[r²SCAN] orthorhombic HfFeSi in Pnma: density = 9.75 g/cm³, energy above competing phases = -60 meV/atom, cohesive energy = 5.92 eV/atom, states at Fermi level = 0.21 per eV per atom
[r²SCAN+rVV10] orthorhombic CuGa3P2Se2(113) surface in Fmm2: surface energy = 0.9 J/m2
[HSE06] Sn4Te3S in Pmn21: calculated band gap = 0.3 eV
[r²SCAN] LiSmSn in P63mc: shear modulus = 44 GPa, Young's modulus = 105 GPa
[r²SCAN] tetragonal Cu2BeSiTe4(110) surface in I-4: surface energy = 0.6 J/m2
[r²SCAN] olivine-type CaMgGeO4(100) surface: ionization potential = 4.1 eV
[r²SCAN] orthorhombic BaPdS2 in Cmcm: lattice thermal conductivity along a at 300 K by the Boltzmann equation in r2SCAN = 1.26 W/(m K), lattice thermal conductivity along b at 300 K by the Boltzmann equation in r2SCAN = 1.29 W/(m K), lattice thermal conductivity along c at 300 K by the Boltzmann equation in r2SCAN = 2.32 W/(m K), free path beyond which half of the heat is carried at 300 K by the Boltzmann equation in r2SCAN = 5.6 nm, mean lattice thermal conductivity with one isotope of each element at 300 K by the Boltzmann equation in r2SCAN = 1.64 W/(m K), share of the heat-carrying phonons' scattering that is by four-phonon collisions at 300 K by the Boltzmann equation in r2SCAN = 21.2 %
[HSE06] Zn5Se4S in I-4: volume = 22 Å³/atom